Task: estimate the r2SCAN meta-GGA result for Al$_{2}$Au$_{6}$Hf$_{7}$N$_{5}$ (Cm, no. 8).
Answer: formation energy per atom -0.85 eV/atom

Q: What does r2SCAN meta-GGA give for Pt$_{2}$Ca$_{9}$O$_{9}$ (I4/mmm, no. 139)?
A: The formation energy per atom is -2.78 eV/atom.

Task: estimate the r²SCAN+rVV10 result for CuCsSiTe$_{2}$S (C222$_{1}$, no. 20).
Answer: formation energy per atom -0.57 eV/atom

Q: What does DFT (PBEsol) give for NbTi$_{4}$InO$_{4}$Te$_{2}$ (P4/mmm, no. 123)?
A: The formation energy per atom is -1.85 eV/atom.

Task: estimate the r2SCAN meta-GGA result for Mg$_{11}$Y$_{2}$Sr$_{3}$Li$_{2}$N$_{12}$ (C2/m, no. 12).
Answer: formation energy per atom -0.95 eV/atom

Task: estimate the r2SCAN meta-GGA result for Al$_{10}$BeZn$_{5}$MgGeO$_{24}$ (Cm, no. 8).
Answer: formation energy per atom -2.81 eV/atom

Task: estimate the r²SCAN+rVV10 result for W3Mo2O15 (P21/m).
Answer: formation energy per atom -2.18 eV/atom

Task: estimate the r²SCAN+rVV10 result for GaGeTe (R$\bar{3}$m, no. 166).
Answer: formation energy per atom -0.28 eV/atom

Q: What does r²SCAN+rVV10 give for Ba2NdAlO5 (P21)?
A: The formation energy per atom is -3.32 eV/atom.

Task: estimate the r²SCAN+rVV10 result for ZrAgCsS$_{3}$ (Cmcm, no. 63).
Answer: formation energy per atom -1.38 eV/atom

Task: estimate the r²SCAN+U result for NiBaF$_{6}$ (R$\bar{3}$m, no. 166).
Answer: formation energy per atom -2.69 eV/atom

Task: estimate the r2SCAN meta-GGA result for Ca2YAl3Hf2O12 (I41/acd).
Answer: formation energy per atom -3.59 eV/atom